Simulation summary

We ran PET-OMAD-S (machine-learned potential) on InGaAlP3 [P3m1] and found that its softest optical mode frequency at q = 0 (negative if unstable) is 52.51 cm⁻¹, its Tr(κL)/3 at 300 K is 31.04 W/(m K), its lattice thermal conductivity perpendicular to the c axis at 300 K is 35.70 W/(m K), its lattice thermal conductivity parallel to c (300 K) is 21.72 W/(m K) and its isotopically pure lattice thermal conductivity κ_pure at 300 K, averaged over x, y and z is 31.50 W/(m K).
We ran HSE06+D3 on N [P63/mmc] (+4.5% uniaxial strain along [11-20]) and found that its softest optical mode frequency at q = 0 (negative if unstable) is -48.84 cm⁻¹.
We ran GGA-PBEsol on Y2Co2RhPb [C2/m] and found that its atomic volume is 17.8 Å3/atom.
When Ga6SbAs5 [Cm] is calculated with PET-OMAD-S (machine-learned potential), the atomic volume is 23.9 Å3/atom.
We ran optB88-vdW on fluorite-type SrCl2 [Fm-3m] (-1.5% biaxial strain in the (001) plane) and found that its energy difference ΔE with respect to the unstrained lattice is 3.364 meV/atom and its half-trace of the in-plane stress tensor (compression negative) is -1.287 GPa.
When MgHgTeSe [Cm] is calculated with r²SCAN, the formation enthalpy is -0.74 eV per atom.
When TiRhAs [F-43m] is calculated with DFT-LDA (remark: without LO-TO splitting), the highest optical phonon frequency at Γ is 265 cm⁻¹.
We ran r²SCAN on TiB [Pnma] and found that its e-ph coupling constant is 0.295 and its 300 K electron mean free path is 7.202 nm.
We ran DFT-LDA on Sr2PtPd [Fm-3m] and found that its electronic density of states near the Fermi level (within about 0.2 eV) is 0.145 states/eV per atom.
When SrAl2TiO6 [R-3] is calculated with r²SCAN, the softest optical mode frequency at q = 0 (negative if unstable) is 99.44 cm⁻¹, the Tr(κL)/3 at 300 K is 7.817 W/(m K), the lattice thermal conductivity perpendicular to the c axis at 300 K is 9.288 W/(m K) and the isotopically pure lattice thermal conductivity κ_pure at 300 K, averaged over x, y and z is 7.844 W/(m K).
When ordered MoS0.5Te1.5 [P-3m1] (ε_biax = -2% in the (0001) plane) is calculated with rVV10 (remark: without LO-TO splitting), the highest optical phonon frequency at Γ is 384 cm⁻¹.
We ran SevenNet-l3i5 (machine-learned potential) on LuLaO2 [R-3m] and found that its atomic volume is 15.3 Å3/atom.
When Nb3In [Pm-3n] (ε_biax = -1% in the (110) plane) is calculated with GGA-PBEsol, the electronic density of states near the Fermi level (within about 0.2 eV) is 1.440 states/eV per atom, the energy difference ΔE with respect to the unstrained lattice is -0.968 meV/atom and the half-trace of the in-plane stress tensor (compression negative) is -0.518 GPa.
When MgBe2ZnS4 [P-42m] is calculated with SOGGA (remark: without LO-TO splitting), the highest optical phonon frequency at Γ is 565 cm⁻¹.
When PtNi2Ge3 [P4/mmm] is calculated with HSEsol, the softest optical mode frequency at q = 0 (negative if unstable) is 35.33 cm⁻¹.
When cubic Na3Sb (+0.5% strain applied along the [001] axis) is calculated with MACE-MPA-0 (machine-learned potential), the energy difference ΔE with respect to the unstrained lattice is 0.009 meV/atom and the uniaxial normal stress (compression negative) is 0.023 GPa.